NbAsO5 (P-1), compare: structure by RPBE against the same structure relaxed again => ΔE (RPBE) relative to the lower-lying structure in the trial report 180 meV/atom